| Formula | System | Theory | Remark | log10 of the rate per empty site in s⁻¹ for gas-phase reactant at 1 Torr crossing the barrier at 25 °C | log10 of the rate per empty site in s⁻¹ for gas-phase reactant at 1 Torr crossing the barrier at 250 °C | log10 of the rate per empty site in s⁻¹ for gas-phase reactant at 1 Torr crossing the barrier at 600 °C | log10(k/s⁻¹) from the adsorbed state at 25 °C | log10(k/s⁻¹) from the adsorbed state at 250 °C |
|---|---|---|---|---|---|---|---|---|
| Si(100)-(2×1), with one H on each dimer atom | etch step (*Si)2SiCl2 + HCl(g) → (*Si)SiCl3 + *SiH (HCl breaking the Si-Si back bond; once the site has reacted with 1 HCl), 1.18 nm² cell | transition-state theory on rev-vdW-DF2//r2SCAN+rVV10 | r2SCAN+rVV10 missed its lab check on barriers; a higher saddle may lie on the way; a lower path may exist; other bonds change too | -22.8 | -11.7 | -5.7 | -16.4 | -4.3 |